{"formula": "tetragonal MoRh", "sg": "#123", "case": "-2.4% (001) biaxial strain, out-of-plane dimension fixed", "xc": "OFR2", "density of states within about 0.2 eV of the Fermi level [states/eV per atom]": 0.505, "mean Fermi velocity [10⁵ m/s]": 7.609, "energy relative to the unstrained cell [meV/atom]": 38.83, "mean in-plane stress, positive in tension [GPa]": -18.37}
{"formula": "2H-ScCuO2", "sg": "P63/mmc", "case": "+1.5% uniaxial strain along [0001]", "xc": "HSE06", "calculated band gap [eV]": 3.7, "experimental value": "unstrained ScCuO2 (phase not stated): optical gap = 3.3 eV"}
{"formula": "Cu3Au-type Ni3Pt", "xc": "WC", "magnetic moment [μB per atom]": 0.6, "experimental value": "saturation moment per atom = 0.415 μB (Cu3Au type, 0 K, ordered state)"}
{"formula": "tetragonal Ge2NpRh2", "sg": "#139", "case": "uniaxial [001] strain of +3%", "xc": "r2SCAN", "density of states within about 0.2 eV of the Fermi level [states/eV per atom]": 0.473, "spin polarisation near the Fermi level [%]": 12.26, "largest spin moment on one atom [μB]": 3.987, "energy relative to the unstrained cell [meV/atom]": 6.504, "uniaxial stress, positive in tension [GPa]": 3.793}
{"formula": "GdBi2O4Cl", "sg": "P4/mmm", "case": "-2% biaxial strain in the (001) plane", "xc": "HSE06", "lowest optical phonon at the zone centre (negative if imaginary) [cm⁻¹]": 59.85}
{"formula": "MgCd3S2Se2", "sg": "R3m", "case": "+2% biaxial strain in the (0001) plane", "xc": "PET-MAD-S 1.6 (machine-learned potential)", "volume [Å³ per atom]": 21}
{"formula": "hexagonal Co3Hf2Si", "sg": "#194", "xc": "optB86b-vdW", "remark": "doubtful: it includes the strain energy of another functional's geometry", "formation energy [eV per atom]": -0.7}
{"formula": "VPt2S2Se4", "sg": "P3m1", "case": "spins alternating (0001) planes", "xc": "r2SCAN+D3(BJ)", "volume [Å³ per atom]": 20}